{"formula": "KBiZr2Se6", "sg": "P4/mmm, #123", "xc": "DFT (PBE)", "remark": "doubtful", "density of states within about 0.2 eV of the Fermi level [states/eV per atom]": 0.142}